Simulation summary

formula & symmetry & system & method & remark & result \\
\hline
amorphous In-Ga-Zn oxide (In:Ga:Zn = 10:1:1) & - & O atom (neighbours Ga at 1.83 Å (which has 4 O), In at 2.11 Å (5 O), In at 2.14 Å (6 O)), defect-free, quenched sample 4, 1 eV broadening, energy scale calibrated to ZnO's measured peak & r2SCAN with a full core hole & not checked against measurements; a learned potential made the glass & peak cross-section of the O K-edge absorption (1st of 3 peaks) 1.05 Mb; peak cross-section of the O K-edge absorption (2nd of 3 peaks) 0.71 Mb; peak cross-section of the O K-edge absorption (3rd of 3 peaks) 0.69 Mb \\
the reaction SiBrI3* → SiI3* + Br* on Si-terminated TiSi(210) (axes b < c < a) & - & - & r2SCAN+rVV10//rev-vdW-DF2 & the same calculation in rev-vdW-DF2 missed its lab check; it probably has a faster way to split; no saddle was found on the path & energy of the proposed path's top relative to the gas-phase reactant -1.99 eV \\
clean (0001) facet of Ru & - & RuO4 adsorbed on a full inhibitor layer of aniline (bound by aniline → C6H6N* + ½ H2; 1.9 per nm²), less one molecule per cell,, A = 1.57 nm² per cell & r2SCAN+rVV10 & not checked against measurements & molecular adsorption energy (negative if bound) -4.70 eV \\
[Zn(C7H6N2)(H2O)5]2+ cation in aqueous media & - & octahedral, singlet, ligand bound by 1 ring N, protonated at ring N; ligand, in any protonation state: benzimidazole & B3LYP-D4/C-PCM with no outer waters & - & highest harmonic wavenumber 3828 cm-1 \\
uncovered (110) face of molybdenum & - & C atom (in CH3; bonded to 3 H, and to 3 Mo of the surface) of reacted SiMe2(NMe2)2 (split into C5H15N2Si (on Mo) and CH3 (on Mo)), surface coverage 0.89 nm⁻² & RPBE ΔSCF on r2SCAN+rVV10 geometries & its lab check passed, but had no case like this; other products may be lower & core-level C 1s binding energy (from the Fermi level, calibrated to one measured line) 284.32 eV \\
hexagonal TiB2 & P6/mmm & Al_Ti center & optB86b-vdW on r2SCAN geometries & not checked against measurements; may not be converged with the cell's size & solution energy (against bulk Al and bulk Ti) 3.38 eV \\
vitreous Si2N2O & - & reaction Si-N + HBr → Si-Br + H-N of one molecule with one Si-N bond, for one 1.73 Å bond between the attacked Si (bound to 1 O, 3 N) and the leaving N (bound to 3 Si, at 93° and 156° to the bond), selected for a low-energy transition state & transition-state theory on r2SCAN+rVV10 & not checked against measurements; a learned potential made the glass; the highest of 2 saddles; rough, as the saddle's unstable mode wasn't resolved; the attacked bond doesn't fully break; a higher saddle may lie on the way; no tunnelling or back reaction & log10 of the prefactor in s⁻¹ (including the zero-point term, 900 °C) 12.0 \\
AlCpCl2 adsorbed on Al/Rh-terminated RhAl(110) & - & - & optB88-vdW//rev-vdW-DF2 & the same calculation in rev-vdW-DF2 missed its lab check & adsorption energy (negative if bound) -2.53 eV; formation energy (against Al(s), CH4(g), HCl(g) and H2(g)) 0.89 eV \\
OH- and H-passivated Si(100)-2×1 (one of each per dimer, OH lining one side of the row and H the other) & - & C atom (in C4H8O; bonded to 3 H and C) of reacted butanal (inserted into a surface Si-Si bond), surface coverage 0.85 nm⁻² & PBEsol ΔSCF on r2SCAN+rVV10 geometries & other products may be lower & core-level C 1s binding energy (from the vacuum level of the adsorbate-free surface, calibrated to one measured line) 289.45 eV \\
amorphous oxide with a metal composition of In:Ga:Zn = 3:1:1 & - & Ga atom (neighbours O at 1.88, 1.90, 1.93 and 2.03 Å; H at 1.66 Å; nearest metal Zn at 2.89 Å; 1.66 Å from the defect) at an O vacancy holding two H (charge 0; as two H on metals; the missing O was bonded to 3 In and 1 Ga; nearest metals Ga at 1.8 Å, In at 2.3 Å, In at 2.7 Å, In at 2.7 Å and In at 3.4 Å) & LAK on r2SCAN geometries & such values missed their lab check; a learned potential made the glass & quadrupole coupling C_Q of ⁷¹Ga 5.5 MHz; field-gradient asymmetry η 0.43 \\
uncovered (111) face of copper & - & surface Cu atom (bonded to 9 Cu, and to Ge of the adsorbate; level with the adsorbate-free surface's top heavy atom; one of 3 alike) beside reacted GeH2 (split into Ge (on Cu) and 2 × H (on Cu)), surface coverage 1.14 nm⁻² & r2SCAN+rVV10 & other products may be lower & shortest bond length Cu-Cu 2.48 Å; longest bond length Cu-Cu 2.63 Å; bond length Cu-Ge (to the adsorbate) 2.36 Å \\
gas-phase reaction P(OEt)3 + H2O → P(OH)(OEt)2 + EtOH & - & - & ωB97M-V//PBE0-D3(BJ) & not checked against measurements; the barrier from the reactants' complex may be much higher & activation enthalpy at 298 K (one step, from separated reactants) 152.5 kJ/mol; Gibbs energy of activation at 298 K and 1 bar (one step, from separated reactants) 201 kJ/mol; Gibbs energy of activation at 500 K and 1 bar (one step, from separated reactants) 234 kJ/mol; Gibbs energy of activation at 700 K and 1 bar (one step, from separated reactants) 266 kJ/mol \\
4H-SiC & - & Be_C center, C(k) site, total magnetization 0 μ_B (q = +4) and 1 μ_B (q = +3) & HISS & it has rearranged away from the named sites; an unsure charge correction & mass-weighted displacement ΔQ between the charge states (+4/+3) 1.34 amu^½ Å; largest displacement of an atom between the charge states (+4/+3) 0.17 Å \\
AlMe2Cl adsorbed on InP(100)-(2×2), ending in P dimers with one H each & - & adsorbed as the whole molecule, 0.72 per square nanometre & r2SCAN+rVV10 & at best metastable, as a reacted form is lower in r2SCAN+rVV10 & shortest bond from adsorbate Al to surface P 2.47 Å; largest change in Al-Cl bond length on adsorption 0.128 Å; largest change in Al-C bond length on adsorption 0.024 Å \\
noncrystalline SiO2 surface with 4.1 OH per 100 Å² & - & etch step (*O)3SiF + PF3(g) → (*O)2SiF2 + *OPF2 (PF3 breaking the Si-O back bond), Si center, neighbors before reaction F (1.58 Å), O (1.60 Å), O (1.61 Å) and O (1.63 Å), scission of the 1.63 Å bond, 1.45 nm² cell & r2SCAN+rVV10 & one patch of a glass that a learned potential made; one site of one small amorphous model; the reference surface relaxed to a lower form; the surface is metastable, as it has a lower form; charges from the smooth valence density & Bader charge of the reacting O atom at the transition state -1.54 e; Bader charge of the reacting Si atom at the transition state 3.28 e; Bader charge of the reacting P atom at the transition state 2.26 e; Bader charge of the reacting F atom at the transition state -0.79 e \\
HfF4 adsorbed on bare TiN(100) & - & coverage 0.86 per nm², intact & r2SCAN+rVV10 & - & shortest bond from adsorbate F to surface Ti 2.22 Å; shortest bond from adsorbate Hf to surface N 1.96 Å; largest change in Hf-F bond length on adsorption 0.128 Å \\